| Crystal | Space group | Functional | Magnetic moment per atom [μB/atom] |
|---|---|---|---|
| FeLiNa2H6 | Fm-3m | r2SCAN+SOC | 0.1 |